First-principles data

Na₂CuInF₈ [P1̄] by r2SCAN shifted to the HSE06 gap → principal refractive index at 589 nm (45° from b) 1.42, principal refractive index at 589 nm (46° from b) 1.67, refractive index n for 589 nm light polarised at 42° to the c axis 1.77
CaBi2O4 [Imma] by r2SCAN shifted to the HSE06 gap → refractive index n along [100] at λ = 589 nm 2.47, refractive index n_b at 589 nm 2.59, n_c(589 nm) 2.58
C₁₉H₁₇NaO₁₉Zn₃ [P1] by r2SCAN+rVV10 shifted to the HSE06 gap → real part of the refractive index at 589 nm with the electric field 25° off the a axis 1.53, principal refractive index at 589 nm (27° from b) 1.85, refractive index n for 589 nm light polarised at 5° to the c axis 1.86
BaICl [Pnma] by r2SCAN+rVV10 shifted to the HSE06 gap → refractive index n along [100] at λ = 589 nm 1.99, refractive index n_b at 589 nm 2.00, n_c(589 nm) 1.98
ZnPtIrO₆ [P3̄1c] by r2SCAN shifted to the HSE06 gap → n_o(589 nm) 2.67, n_c(589 nm) 1.57
RbBS₃ [P2₁/c] by r2SCAN shifted to the HSE06 gap → refractive index n along [100] at λ = 589 nm 1.94, refractive index n_b at 589 nm 1.99, RI (λ = 589 nm, ⊥ ab plane) 2.24
BaVO3 [Cm] by r2SCAN+U shifted to the HSE06 gap → refractive index n for 589 nm light polarised at 13° to the c axis 1.50, real part of the refractive index at 589 nm with the electric field 12° off the a axis 1.99, refractive index n_b at 589 nm 2.08
Ca₄DyO(BO₃)₃ [Cm] by r2SCAN shifted to the HSE06 gap → refractive index n for 589 nm light polarised at 19° to the c axis 1.71, refractive index n_b at 589 nm 1.73, real part of the refractive index at 589 nm with the electric field 30° off the a axis 1.74